Simulation summary

CsRbSn2O3 (space group C2) by PBEsol -> lowest optical-branch frequency at the BZ center (negative for an imaginary mode) 60.95 cm-1, average high-frequency dielectric constant 4.787, directionally averaged long-wavelength refractive index 2.188
Cd2MgSe2Te (space group Immm) by PBEsol -> lowest optical-branch frequency at the BZ center (negative for an imaginary mode) 35.34 cm-1
Ga3AlPAs3 (space group Pmm2), +1.5% uniaxial strain along [010], other dimensions held by PBEsol -> lowest optical-branch frequency at the BZ center (negative for an imaginary mode) 67.29 cm-1
VSi2 (vanadium disilicide) (space group Fddd) by vdW-DF2 -> lowest optical-branch frequency at the BZ center (negative for an imaginary mode) 187.8 cm-1
Ag2InBS4 (space group I-4), +3% biaxial strain in the (001) plane by r²SCAN+D3(BJ) -> lowest optical-branch frequency at the BZ center (negative for an imaginary mode) 23.22 cm-1, average high-frequency dielectric constant 6.797, directionally averaged long-wavelength refractive index 2.607
CuInSn (space group P4/nmm) by PBEsol -> lowest optical-branch frequency at the BZ center (negative for an imaginary mode) 64.77 cm-1, ρ_ab (phonon-limited, 300 K) 9.157 μΩ-cm, c-axis electron-phonon resistivity at 300 K 10.32 μΩ-cm, λ_e-ph 0.444, electronic mean free path ℓ at 300 K 11.70 nm
Ba2Ca2SiGeSe8 (space group Pm), on the lattice of Ba2Ca2SiGeS8 by r2SCAN -> lowest optical-branch frequency at the BZ center (negative for an imaginary mode) -45.64 cm-1
CdPbO3 (space group R-3) by SevenNet-0 (machine-learned potential) -> lowest optical-branch frequency at the BZ center (negative for an imaginary mode) 79.46 cm-1